Simulation summary

1. fluorite-type CoSi2 [Fm-3m], Ru on Co's site: DFT (PBEsol) (remark: not checked against measurements) elastic dipole P, with P$_{ij}$ = P δ$_{ij}$ (positive for expansion of the host) 8.5 eV
2. otherwise H-covered (000$\bar{1}$) surface of 4H-SiC, reaction SiH2Cl2(g) → SiHCl2* + H* (dissociative adsorption) at two neighbouring top atoms (bare C and bare C), 0.98 nm² cell: r2SCAN+rVV10 (remark: this method missed its lab check on barriers; a spin crossing wasn't calculated) activation barrier relative to the adsorbed state 0.16 eV, transition-state energy relative to the separated reactants -0.22 eV, ΔE‡_rev 4.24 eV, maximum uphill energy along the reaction pathway, from any state to any later one 0.16 eV
3. OH-terminated α-Al$_{2}$O$_{3}$(0001) with 15.3 bridging OH nm⁻², band of the O-H stretch of OH bonded to two Al (the lower in wavenumber of 2 such; one mode per cell) at the reacting site before the step O-H* + SiH3(NSi2H6) → O-SiH3* + disilazane, 1.4 nm² cell: r2SCAN+rVV10 (remark: not checked against measurements) out-of-plane IR intensity per cell 7.5 km/mol
4. the gas-phase reaction AuMe(OH2) → AuMe + H2O: a collision-limit estimate on ωB97M-V//PBE0-D3(BJ) (remark: not checked against measurements) upper bound on log10(k∞/s⁻¹) at 200 °C 8.4, upper bound on log10(k∞/s⁻¹) at 300 °C 9.7, upper bound on log10(k∞/s⁻¹) at 400 °C 10.6
5. Sn5 cluster adsorbed on clean TiN(100), lowest form found, unreacted with the surface: RPBE (remark: the same calculation in r2SCAN+rVV10 missed its lab check; a larger cell may hold a lower, longer shape; the program warned about an electronic state) island binding energy per atom with respect to well-separated adatoms (> 0 if bound) 0.45 eV, E$_{detach}$ (one atom to an isolated adatom) 0.98 eV, E$_{b}$/n relative to isolated gas-phase atoms (positive = bound) 2.55 eV, ΔE of fission into supported clusters of size 3 and 2 0.73 eV
6. gas-phase dissociative ionization e⁻ + SiMeCl2 → SiMeCl⁺ + Cl + 2 e⁻: PBE0-D3(BJ)//ωB97X-D3(BJ) (remark: not checked against measurements) thermochemical onset at 0 K 11.93 eV
7. Cl-capped silicon (100)-(2×1) surface, one Cl on each atom of the dimers, reaction aniline → NHPh* + H* (by N-H scission, opening one of the surface's Si-Si bonds), 1.18 nm² cell, gas at 10 Pa: transition-state theory on r2SCAN+rVV10 (remark: this method missed its lab check on sticking probabilities; with estimated vibrations) lg(A/s⁻¹) for the forward reaction of the adsorbed reactant, T = 250 °C 11.0, log k (base 10, k in s⁻¹) for the surface reaction from the adsorbed state at 250 °C -2.9
8. amorphous multicomponent oxide with In, Ga and Zn cations in a mole ratio of 3:1:2, O atom (bonded to 2 In and 1 Ga; 3.13 Å from the defect) at an O vacancy holding one H (charge +1; as H on metal; the missing O was bonded to 3 In; nearest metals In at 2.0 Å, In at 2.0 Å, In at 2.2 Å, Ga at 3.5 Å and Zn at 3.7 Å): DFT (r2SCAN) (remark: not checked against measurements; a learned potential made the glass; without the cell's charged background, about 0.2 eV higher per unit of positive charge; with the core hole its sign may differ) initial-state O 1s core-level binding energy shift relative to the O average in the defect-free film 0.25 eV, initial-state O 1s core-level shift (CLS) from the same atom's binding energy in the pristine structure 0.20 eV
9. substrate-free film of 6 cation layers cut parallel to (10$\bar{1}$0) from a wurtzite-type AlN crystal (P63mc), 2×1 cell, with 1 NH3 taken up on each face per 31 Å² cell: r2SCAN+rVV10 (remark: not checked against measurements; sensitive to the arrangement of H; the k-mesh can miss a band edge) ionization energy averaged over both surfaces 4.19 eV, electron affinity E$_{vac}$ − E$_{C}$ (avg. of both sides) 1.11 eV, computed energy band gap (counting any surface states) 3.07 eV
10. ZnO(0001) (wurtzite, hydroxylated, bridging OH 5.6/nm²), band of the O-H stretch of OH bonded to three Zn (3 modes per cell) at the reacting site before the step O-H* + MoO2Cl2 → O-MoO2Cl* + HCl, 1.1 nm² cell: DFT (PBEsol) (remark: the slab has an unscreened polarization field) mean length of the bonds involved in the stretch 0.971 Å
11. hydrogen at the Σ3 (111)[1$\bar{1}$0] symmetric tilt grain boundary in fcc copper, most stable site, one solute atom per 0.66 nm²: DFT (r2SCAN) closest H-Cu separation at the solute atom 1.82 Å, q$_{Bader}$ of the H solute -0.28 e, Voronoi volume of the H solute 6.1 Å³
12. amorphous In-Ga-Zn oxide (In:Ga:Zn = 10:1:1), O atom (bonded to 3 In; 3.80 Å from the defect) at an O vacancy holding two H (charge 0; as two H on metals; the missing O was bonded to 2 In, 1 Ga and 1 Zn; nearest metals Ga at 2.2 Å, Zn at 2.2 Å, In at 2.2 Å, In at 2.3 Å and In at 3.6 Å): HSE06 on r2SCAN geometries (remark: such values missed their lab check; a learned potential made the glass) nuclear quadrupole coupling constant C_Q of ¹⁷O 6.06 MHz
13. gaseous SiH2(NEt2)⁺, cation of: (diethylamido)dihydridosilicon: ωB97M-V//ωB97X-D3(BJ) spin multiplicity of the lowest electronic state 1
14. gas-phase reaction CuCl(PH3) → CuCl + PH3: a collision-limit estimate on ωB97M-V//PBE0-D3(BJ) (remark: not checked against measurements) upper bound on log10(k∞/s⁻¹) at 200 °C -0.3, upper bound on log10(k∞/s⁻¹) at 300 °C 2.8, upper bound on log10(k∞/s⁻¹) at 400 °C 4.9
15. the aqueous cleavage of the Ge-Ge bond of Ge(GeH3)F2-GeH3 (a cluster model of germanium) by HF, 3 further explicit waters, etchant at 1 mol/L, direct path with no adduct: ωB97M-V/C-PCM//B3LYP-D4 (remark: this method missed its lab check; the vibrations don't confirm a saddle) Gibbs energy of the first transition state relative to the separated reactants (Ge-F forms, Ge-Ge breaks and 2 H transfers, 25 °C) 155.3 kJ/mol
16. Hf$_{0.5}$Zr$_{0.5}$O$_{2}$, polar orthorhombic phase (Pca21), (111) film at -2% biaxial strain, one quasi-random Hf16Zr16O64 cell, uniform polarization reversal through the tetragonal structure: DFT (r2SCAN) (remark: the same calculation in r2SCAN+rVV10 missed its lab check; real films switch at far lower fields) theoretical intrinsic coercivity from the steepest slope of the polarization-reversal path, forward 10.6 MV/cm, E$_{c}$,int from the path's maximum slope, backward direction 11.3 MV/cm